First-principles data

| compound | case | theory | remark | result |
|---|---|---|---|---|
| Pca2₁ Hf0.5Zr0.5O2 with 6.25% Ga on cation sites, compensated by vacancies on 1.56% of O sites | σ = 0, Hf15Zr15Ga2O63 SQS (one configuration), monodomain, direction 1 = longest axis, direction 3 = +P defined from the fluorite structure | r²SCAN+rVV10 | - | clamped-ion piezoelectric constant e33 0.58 C/m²; internal-strain part of the piezoelectric constant e33 -1.82 C/m²; clamped-ion elastic constant C33 443 GPa |
| Hf0.5Zr0.5O2 (Pca2₁) doped with Ce at 6.25% of the cation sublattice | (001) thin film under -3% epitaxial strain, equal biaxial, one Hf15Zr15Ce2O64 SQS supercell, single-domain, Cartesian 1 along the longest lattice vector of the polar cell, 3 along +P with fluorite as the zero of polarization | r²SCAN+rVV10 | functionals disagree widely | clamped-ion piezoelectric constant e33 0.70 C/m²; internal-strain part of the piezoelectric constant e33 -1.36 C/m² |
| polar orthorhombic (Pca21) ZrO2 with Y on 6.25% of the cation sites and compensating vacancies on 1.56% of the O sites | (001) film at -3% biaxial strain, one quasi-random Zr30Y2O63 cell, single domain, axis 1 the long one and 3 along the polarization as counted from fluorite | r²SCAN+rVV10 | functionals disagree widely | clamped-ion piezoelectric constant e33 0.67 C/m²; internal-strain part of the piezoelectric constant e33 -1.31 C/m² |
| w-AlN:La with La at 8.33% of cation sites, located in every other (0001) cation plane | no external stress, supercell composition Al44La4N48, one polar domain | r²SCAN+rVV10 | - | clamped-ion piezoelectric constant e33 -0.54 C/m²; internal-strain part of the piezoelectric constant e33 1.80 C/m²; clamped-ion elastic constant C33 446 GPa |
| ZrO2 (Pca2₁) doped with Ti at 12.5% of the cation sublattice | (001) thin film under 0% epitaxial strain, equal biaxial, one Zr28Ti4O64 SQS supercell, single-domain, Cartesian 1 along the longest lattice vector of the polar cell, 3 along +P with fluorite as the zero of polarization | r²SCAN+rVV10 | - | clamped-ion piezoelectric constant e33 0.66 C/m²; internal-strain part of the piezoelectric constant e33 -3.54 C/m²; clamped-ion elastic constant C33 431 GPa |
| wurtzite AlN with 33.3% In on the cation sublattice | (0001) layer biaxially strained by +2%, one quasi-random Al32In16N48 structure, one polar domain | r²SCAN+rVV10 | - | clamped-ion piezoelectric constant e33 -0.50 C/m²; internal-strain part of the piezoelectric constant e33 2.16 C/m²; clamped-ion elastic constant C33 389 GPa |
| Pca2₁ Hf0.5Zr0.5O2 with 6.25% La on cation sites, compensated by vacancies on 1.56% of O sites | (001) thin film under +1% epitaxial strain, equal biaxial, one Hf15Zr15La2O63 SQS supercell, single-domain, Cartesian 1 along the longest lattice vector of the polar cell, 3 along +P with fluorite as the zero of polarization | r²SCAN+rVV10 | - | clamped-ion piezoelectric constant e33 0.58 C/m²; internal-strain part of the piezoelectric constant e33 -2.39 C/m²; clamped-ion elastic constant C33 413 GPa |
| wurtzite AlN with 25% Zn and 8.33% W on the cation sublattice | σ = 0, monodomain, single SQS configuration, Al32Zn12W4N48 | r²SCAN+rVV10 | the gap is narrow, which makes responses unsure | clamped-ion piezoelectric constant e33 -0.65 C/m²; internal-strain part of the piezoelectric constant e33 1.99 C/m²; clamped-ion elastic constant C33 446 GPa |
| wurtzite AlN with 4.17% In and 4.17% La on the cation sublattice | σ = 0, monodomain, single SQS configuration, Al44In2La2N48 | r²SCAN+rVV10 | - | clamped-ion piezoelectric constant e33 -0.51 C/m²; internal-strain part of the piezoelectric constant e33 1.98 C/m²; clamped-ion elastic constant C33 446 GPa |
| Pca2₁ ZrO2 with Y on 6.25% and Ta on 6.25% of the cation sites | (001) thin film under -2% epitaxial strain, equal biaxial, one Zr28Y2Ta2O64 SQS supercell, single-domain, Cartesian 1 along the longest lattice vector of the polar cell, 3 along +P with fluorite as the zero of polarization | r²SCAN+rVV10 | - | clamped-ion piezoelectric constant e33 0.69 C/m²; internal-strain part of the piezoelectric constant e33 -1.72 C/m²; clamped-ion elastic constant C33 438 GPa |
| wurtzite GaN with 8.33% Yb on the cation sublattice | σ = 0, monodomain, single SQS configuration, Ga44Yb4N48 | r²SCAN+rVV10 | - | clamped-ion piezoelectric constant e33 -0.86 C/m²; internal-strain part of the piezoelectric constant e33 1.94 C/m²; clamped-ion elastic constant C33 429 GPa |
| Pca2₁ HfO2 with 6.25% Er on cation sites, compensated by vacancies on 1.56% of O sites | (001) thin film under +2% epitaxial strain, equal biaxial, one Hf30Er2O63 SQS supercell, single-domain, Cartesian 1 along the longest lattice vector of the polar cell, 3 along +P with fluorite as the zero of polarization | r²SCAN+rVV10 | - | clamped-ion piezoelectric constant e33 0.53 C/m²; internal-strain part of the piezoelectric constant e33 -2.48 C/m²; clamped-ion elastic constant C33 424 GPa |